Simulation summary

When interstitial vanadium in diamond cubic elemental silicon in Fd-3m, No. 227 (net charge: +2, number of unpaired electrons: 3) is calculated with GGA-PBEsol, the separation between the vanadium atom and each of its 4 nearest silicon atoms is 2.45 Å, the V–Si bond-stretching stiffness for each of the 4 Si atoms closest to V is 4.7 eV/Å², the V–Si distance (5th to 10th nearest Si atoms) is 2.74 Å and the bond-stretching force constant k between V and its 5th through 10th closest Si atoms is 2.0 eV/Å².